Task: estimate the GGA-PBEsol result for CaIr₂Sn₇ (space group I4/mmm) (remark: without LO-TO splitting).
Answer: ω_max(Γ) 184 cm-1

Q: What does PET-OMAD-S (machine-learned potential) give for Cs₆RbKAg₄P₄ (space group Cm) (remark: without LO-TO splitting)?
A: The ω_max(Γ) is 291 cm-1.